Computed values

## YBaF$_5$ [No. 11]
r²SCAN results
energy offset between the first and second valence bands: 0.03 eV